First-principles data

PBEsol predicts that the (10-10) surface of CrRhAs (P-62m) (5.5 Å film) (remark: not the ground state) has a net spin moment of 1.17 μB per atom.

r2SCAN gives the rhombohedral BaF$_{6}$Mo (11$\bar{2}$0) surface (R$\bar{3}$) (film 15.9 angstroms in thickness) a net spin moment of 0.25 μB per atom.

PBEsol gives Rb2CrCl4 (I4/mmm) a net spin moment of 0.57 μB per atom.

HSE06 gives the monoclinic CFe$_{2}$Sn$_{2}$Y$_{2}$ (010) surface (C2/m) (film 6.1 angstroms in thickness) a net spin moment of 0.68 μB per atom.

HSE03 predicts that the hexagonal AsFe$_{3}$ (0001) surface (P6$_{3}$/mmc) (film 4.2 angstroms in thickness) has a net spin moment of 2.40 μB per atom.

OFR2 gives monoclinic Ag$_{4}$Au$_{2}$Mn$_{2}$Pd$_{3}$ (C2/m) a net spin moment of 0.79 μB per atom.

LDA predicts that MoWMnAl (F-43m) has a net spin moment of 0.00 μB per atom.

HSE06 predicts that the trigonal CoO$_{6}$SeSr (11$\bar{2}$0) surface (P312) (film 7.3 angstroms in thickness) has a net spin moment of 0.26 μB per atom.

HSE06 gives the tetragonal GaNi$_{4}$Pt$_{4}$ (100) surface (I4/mmm) (film 7.8 angstroms in thickness) (remark: doubtful: the cells may be in different spin or electronic states, so their differences needn't come from the stated change) a net spin moment of 0.55 μB per atom.

r2SCAN predicts that La2Cr4SiGe3C2 (I4mm) has a net spin moment of 0.50 μB per atom.

HSE06 predicts that tetragonal Co$_{3}$Ta (I4/mmm) has a net spin moment of 0.90 μB per atom.

r2SCAN gives Fe2Pt2Ni3 (C2/m) a net spin moment of 1.28 μB per atom.